We ran DFT (r2SCAN) on Cu3InO6 (Cmmm) (remark: doubtful) and found that its V/N is 10 A^3/atom.